| Compound | Symmetry | Method | ΔH_f [eV per atom] |
|---|---|---|---|
| CaVO3F | P-62c | r2SCAN | -3.12 |
| Fe5Pd6Pt7 | Pmm2 | r2SCAN | -0.24 |